Calculated properties

InSbGaAl2As5 (space group Cm) by PET-MAD-S 1.6 (machine-learned potential) -> mean atomic volume 25.4 Å^3/atom
lanthanum ruthenium silicide (LaRu2Si2) (space group I4/mmm), neutral point defect V(Ru), 25-atom cell, from the pure elements by PBEsol -> E_form 2.63 eV
SnGe4C (space group P3m1) by PBE -> unit cell dimension a 3.922 Å, cell length c 9.859 Å, theoretical density 5.327 g cm⁻³, mean nearest-neighbour distance 2.305 Å, minimum nearest-neighbour distance 2.011 Å
indium gallium antimonide (InGaSb2) (space group Pmn2_1) by PBEsol -> unit cell dimension a 4.446 Å, lattice constant b 7.736 Å, cell length c 7.330 Å, theoretical density 5.638 g cm⁻³, mean nearest-neighbour distance 2.689 Å, average distance d_avg from Ga to the 4 nearest atoms 2.673 Å
Ni-Al compound Ni2Al5 (space group R-3m) by r²SCAN -> density of states N(E) averaged over approximately EF ± 0.2 eV 0.387 states/eV per atom
Ga5P4As (space group Imm2), (100) surface, 7.9 Å film by PBE -> conduction band minimum below the vacuum level 4.02 eV
Ga2Al4Se3S3, 2D slab by r²SCAN -> conduction band minimum below the vacuum level 3.82 eV
Ag, (001) surface slab, about 8 Å thick, with Pt for the outermost Ag by LDA (remark: doubtful) -> density of states N(E) averaged over approximately EF ± 0.2 eV 0.906 states/eV per atom
CGeSi6 (space group P3m1), (11-20)-oriented surface, 9.2 Å film by PET-MAD-S 1.6 (machine-learned potential) -> E_surf 0.89 J/m^2
tin niobium sulfide (SnNbS4) (space group P3m1), point defect Cr(Nb), 1 in 4 by rev-vdW-DF2 -> energy of substitution 1.41 eV
YVO4 (space group I41/amd) by PBEsol -> unit cell dimension a 7.111 Å, cell length c 6.242 Å; vs experiment: a = 7.133, c = 6.291 Å (zircon, single crystal)
gallium aluminum arsenide (Ga2Al3As5) (space group Cm), (11-20)-oriented surface, 4.0 Å film by LDA -> conduction band minimum below the vacuum level 3.76 eV
Sn2SiGeO8 (space group Pmmm) by WC -> enthalpy of formation -1.71 eV per atom
zinc-blende AlP (space group F-43m), (110) surface, 13.5 Å film by HSE03 -> ionization potential (IP) 6.06 eV
HfTi3CN3 (space group R3m), vanadium dopant on a Ti site (site 1 of 3), under +4.5% of biaxial strain in the (0001) plane, 1 in 12 by PBEsol -> unit cell dimension a 3.188 Å, cell length c 28.84 Å, mean dopant–neighbour distance over the 6 closest atoms 2.177 Å, ΔV_atom/V_atom -0.275 %
zinc cadmium selenide (ZnCdSe2) (space group R3m) by LDA (remark: doubtful: it includes the strain energy of another functional's geometry) -> enthalpy of formation -0.57 eV per atom